According to HSE06 hybrid DFT, the tin–vacancy pair in diamond cubic silicon (charge +1, spin 1/2, about C2h symmetry, nucleus: Si with 3 Si at 2.34 to 2.39 Å and 1 Sn at 2.89 Å, 3.86 Å from the atom with the most spin, mean of 4 alike) (remark: sensitive to the k-mesh; rough, as it's sensitive to the k-mesh; the isotropic part lacks core polarization) has a ²⁹Si principal hyperfine coupling constant (smallest in magnitude) of -25.3 MHz, a ²⁹Si principal hyperfine coupling constant (intermediate in magnitude) of -26.1 MHz and a ²⁹Si A-tensor eigenvalue of greatest magnitude of -45.2 MHz.